Within a learned potential (on structures that it relaxed and DFT didn't), KBaCa$_2$Sb$_2$F [Cmcm] (ion: Ca, by: vacancy, directions: 1) is found to have an activation energy for Ca vacancy hopping (machine-learned force field) of 0.31 eV.